Computed values

Within r2SCAN, SrNi3B(0 1 1) (Imma, orthorhombic) is found to have a molecular H2S adsorption energy (DFT, r2SCAN) of -1.16 eV.

Within r2SCAN, Pd8Ge(3 0 1) (I4/mmm, tetragonal) is found to have a molecular H2S adsorption energy (DFT, r2SCAN) of -0.83 eV.

Within r2SCAN, the (001) surface of CrNi2B4 (Immm) is found to have a molecular H2S adsorption energy (DFT, r2SCAN) of -0.55 eV.

The (301) surface of CoPt8 (I4/mmm) was studied in r2SCAN, where its molecular H2S adsorption energy (DFT, r2SCAN) equals -0.91 eV.

Within r2SCAN, the (10-10) surface of NiAs-type PtSb (P63/mmc) is found to have a molecular H2S adsorption energy (DFT, r2SCAN) of -0.15 eV.

Within r2SCAN, YPd6Hg5(0 1 0) (Cmmm, orthorhombic) is found to have a molecular H2S adsorption energy (DFT, r2SCAN) of -0.47 eV.

WMoNiP3(1 0 0) (C2/m, monoclinic) was studied in r2SCAN, where its molecular H2S adsorption energy (DFT, r2SCAN) equals -1.14 eV.

Within r2SCAN, Fe5Pt4(1 0 9) (I4/mmm, tetragonal) is found to have a molecular H2S adsorption energy (DFT, r2SCAN) of -0.63 eV.

The (111) surface of LiPd7 (Fm-3m) was studied in r2SCAN, where its molecular H2S adsorption energy (DFT, r2SCAN) equals -0.82 eV.

The (010) surface of HoNiAl4 (Cmcm) was studied in r2SCAN, where its molecular H2S adsorption energy (DFT, r2SCAN) equals -0.87 eV.

Within r2SCAN, the (211) surface of Ni2B (I4/mcm) is found to have a molecular H2S adsorption energy (DFT, r2SCAN) of -0.92 eV.

The (100) surface of SrPd2Bi2 (P21/m) was studied in r2SCAN, where its molecular H2S adsorption energy (DFT, r2SCAN) equals -0.71 eV.

Within r2SCAN, TiWNi6(0001) (P-6m2, hexagonal) is found to have a molecular H2S adsorption energy (DFT, r2SCAN) of -0.85 eV.

Within r2SCAN, the (210) surface of Pd2Te (Pnma) is found to have a molecular H2S adsorption energy (DFT, r2SCAN) of -0.37 eV.

Within r2SCAN, Pd13Zn3(1 0 2) (I4/mmm, tetragonal) is found to have a molecular H2S adsorption energy (DFT, r2SCAN) of -0.86 eV.

Pd4Au3Zn(1 1 4) (I4/mmm, tetragonal) was studied in r2SCAN, where its molecular H2S adsorption energy (DFT, r2SCAN) equals -0.79 eV.